DFT results

r²SCAN+rVV10 gives the reaction N-H* + Hf(NMe2)4 → N-Hf(NMe2)3* + HNMe2 (first ligand exchange) on amorphous Si3N4 with 4.3 NH2 and 4.3 NH per nm² (1.16 nm² simulation cell) (remark: its edge-sharing tetrahedra may be unusually reactive; one patch of a glass that a learned potential made) an interatomic distance of the newly created Hf-N bond in the reaction product of 2.05 angstrom. r²SCAN+rVV10 predicts that the reaction N-H* + Hf(NMe2)4 → N-Hf(NMe2)3* + HNMe2 (first ligand exchange) on NH₂/H-terminated GaN(101̄0), with one NH₂ per surface Ga and one H per surface N (0.99 nm² simulation cell) has an interatomic distance of the newly created Hf-N bond in the reaction product of 2.08 angstrom.